Simulation summary

formula, symmetry, theory, N(EF) [per eV per atom]
Hf4Mo2Ga3C3, C2/c, DFT-r2SCAN, 0.27
YRhAl, "Pnma, orthorhombic", DFT-r2SCAN, 0.55
Ba4ScNb3O12, "Im-3m, cubic", DFT-r2SCAN, 0.27
Am4Cm6O19, "Cm, monoclinic", DFT-r2SCAN, 0.33